DFT results

Ga₂AlAs₃(010) surface in Imm2, no. 44, 18.3 Å film / PBE+D3 (remark: doubtful: it includes the strain energy of another functional's geometry) / surface energy 0.74 J/m2
HfZrO₄(110) surface in I4₁/a, no. 88, 5.3 Å film / DFT-LDA / surface energy 2.01 J/m2